{"formula": "CHCHO_ads on iridium (111)", "xc": "optB88-vdW//rev-vdW-DF2", "remark": "the same calculation in rev-vdW-DF2 missed its lab check", "formation energy (against CH4(g), H2O(g) and H2(g)) [eV]": 1.94}
{"formula": "CH3CNCH adsorbed on Ni-terminated δ-Ni2Si(100) (axes b < a < c)", "xc": "optB88-vdW//rev-vdW-DF2", "remark": "the same calculation in rev-vdW-DF2 missed its lab check", "formation energy (against CH4(g), NH3(g) and H2(g)) [eV]": 3.84}